First-principles data

| formula | space group | functional | Voigt–Reuss–Hill shear modulus [GPa] | VRH-averaged elastic modulus E [GPa] | elastic stiffness constant C11 [GPa] | elastic stiffness constant C12 [GPa] | elastic stiffness constant C13 [GPa] | elastic stiffness constant C33 [GPa] |
|---|---|---|---|---|---|---|---|---|
| tetragonal Cd₃PbS₃Se | P4/mmm | PET-OMat-S (machine-learned potential) | 29.50 | 75.88 | 114.2 | 36.54 | 32.19 | 103.3 |